Fe2PtNi [Pmmm], (110) surface, 8.6 Å film by GGA-PBE => density of states within about 0.2 eV of the Fermi energy 0.887 states/eV per atom, spin polarization ratio near the Fermi energy -59.21 %, largest local magnetic moment (spin contribution) 2.970 μ_B